compound; symmetry; theory; ΔH_f [eV per atom]
La₂CuFeO₆; C2/m; r²SCAN+U; -2.60
perovskite NdRhO₃; -; DFT (r2SCAN); -2.35